Simulation summary

Formula; Symmetry; Functional; Enthalpy of formation [eV per atom]
La2N3; P-3m1; PET-OMat-S (machine-learned potential); -0.49